Calculations on zinc chromite (#227) (+2.4% (001) biaxial strain, out-of-plane dimension fixed) with r2SCANh (remark: not the ground state; doubtful: it includes the strain energy of another functional's geometry) yield a strain energy Es of 12.66 meV atom⁻¹.

Calculations on Li2O (Fm-3m) (+1.2% biaxial strain in the (001) plane) with r2SCAN+D3(BJ) yield a strain energy Es of 1.661 meV atom⁻¹ and a mean in-plane stress σ∥ (positive = tensile) of 2.890 GPa.

Calculations on CoNiSi4 (#123) (-1.5% biaxial strain parallel to (001)) with GFN1-xTB (tight binding) yield a strain energy Es of 2.422 meV atom⁻¹ and a mean in-plane stress σ∥ (positive = tensile) of -1.670 GPa.

With MACE-MPA-0 (machine-learned potential), we obtain for ilmenite (TiFeO3) (-1.2% biaxial strain parallel to (0001)) a strain energy Es of 2.901 meV atom⁻¹ and a mean in-plane stress σ∥ (positive = tensile) of -3.488 GPa.

With MACE-MPA-0 (machine-learned potential), we obtain for TiTa2NbC4 (#10) (uniaxially strained by +1.6% along [010]) a strain energy Es of 4.200 meV atom⁻¹ and a uniaxial stress (tension positive) of 7.605 GPa.

Calculations on ZrWTi2N4 (#164) (+4.5% [1-100]/[11-20] shear strain) with SevenNet-l3i5 (machine-learned potential) yield a strain energy Es of 7.541 meV atom⁻¹ and a shear stress of 4.943 GPa.

Calculations on Sn2Si3Ge5 (R3m) (-4.5% uniaxial strain along [1-100]) with GFN1-xTB (tight binding) yield a strain energy Es of 11.55 meV atom⁻¹ and a uniaxial stress (tension positive) of -3.137 GPa.

Calculations on yttrium sesquioxide (#167) (-2.4% biaxial strain parallel to (11-20)) with PET-OMat-S (machine-learned potential) yield a strain energy Es of 12.18 meV atom⁻¹ and a mean in-plane stress σ∥ (positive = tensile) of -5.651 GPa.

Calculations on Y2BiSbO7 (#74) (+3.6% [001]/[010] shear strain) with GGA-PBE yield a strain energy Es of 5.056 meV atom⁻¹ and a shear stress of 3.154 GPa.

With MACE-MPA-0 (machine-learned potential), we obtain for B1 lanthanum monoarsenide (+1.5% [110] uniaxial strain, lateral dimensions fixed) a strain energy Es of 2.377 meV atom⁻¹ and a uniaxial stress (tension positive) of 1.689 GPa.

With MACE-MPA-0 (machine-learned potential), we obtain for HfMoN2 (#187) (+3% [11-20]/[1-100] shear strain) a strain energy Es of -2.717 meV atom⁻¹ and a shear stress of -1.065 GPa.

Calculations on BaPbHfZrO6 (#47) (uniaxially strained by -1% along [010]) with MACE-MPA-0+D3(BJ) (machine-learned potential) yield a strain energy Es of 0.977 meV atom⁻¹ and a uniaxial stress (tension positive) of -2.138 GPa.

Calculations on a free-standing 2D crystal of lead monoselenide (biaxial in-plane strain ε = +2%) with GFN1-xTB (tight binding) yield a strain energy Es of 10.52 meV atom⁻¹ and an average in-plane stress (tensile positive) of 1.935 N/m.

Calculations on CoNi3GeSi3 (#6) (+2% biaxial strain parallel to (001)) with GGA-PBEsol yield a strain energy Es of 8.697 meV atom⁻¹ and a mean in-plane stress σ∥ (positive = tensile) of 5.649 GPa.

With GGA-PBE, we obtain for LaLuAl2O6 (#121) (+1.5% biaxial strain parallel to (001)) a strain energy Es of 4.036 meV atom⁻¹ and a mean in-plane stress σ∥ (positive = tensile) of 4.212 GPa.

Calculations on SnPt2S6 (#164) (-2% biaxial strain parallel to (0001)) with PBE+D3(BJ) yield a strain energy Es of 9.928 meV atom⁻¹ and a mean in-plane stress σ∥ (positive = tensile) of -4.151 GPa.

Calculations on MoAl2 (#123) (+0.75% biaxial strain parallel to (001)) with EAM (force field) yield a strain energy Es of 0.687 meV atom⁻¹ and a mean in-plane stress σ∥ (positive = tensile) of 0.665 GPa.

Calculations on Ge5Si9 (#160) (+1% (10-10) biaxial strain, out-of-plane dimension fixed) with GGA-PBEsol yield a strain energy Es of 2.591 meV atom⁻¹ and a mean in-plane stress σ∥ (positive = tensile) of 1.982 GPa.

With PET-OMAD-S (machine-learned potential), we obtain for PdAu7 (Cmmm) (-3% uniaxial strain along [100], other dimensions held) a strain energy Es of 10.97 meV atom⁻¹ and a uniaxial stress (tension positive) of -7.564 GPa.

With Stillinger-Weber (force field), we obtain for CdZnS2 (P3m1) (+1.5% biaxial strain in the (0001) plane) a strain energy Es of 4.731 meV atom⁻¹ and a mean in-plane stress σ∥ (positive = tensile) of 2.255 GPa.

With PET-OMAD-S (machine-learned potential), we obtain for ordered In0.5Sc0.5N (#33) (+2.4% [100] uniaxial strain, lateral dimensions fixed) a strain energy Es of 5.402 meV atom⁻¹ and a uniaxial stress (tension positive) of 4.753 GPa.

Calculations on AuCuSn2 (#58) (uniaxially strained by -1% along [001]) with CHGNet 0.3.0 (machine-learned potential) yield a strain energy Es of 0.069 meV atom⁻¹ and a uniaxial stress (tension positive) of -0.092 GPa.

Calculations on CdHgZn2S4 (Cm) (-3.6% biaxial strain in the (010) plane, other dimensions held) with Stillinger-Weber (force field) yield a strain energy Es of 38.38 meV atom⁻¹ and a mean in-plane stress σ∥ (positive = tensile) of -8.313 GPa.

Calculations on MgZnSe2 (P3m1) (+1.6% biaxial strain in the (0001) plane, other dimensions held) with PBEsol+D3(BJ) yield a strain energy Es of 4.776 meV atom⁻¹ and a mean in-plane stress σ∥ (positive = tensile) of 1.927 GPa.